* VCrSi2 in P21: PBEsol mean distance from the V site to its 13 nearest neighbours 2.644 Å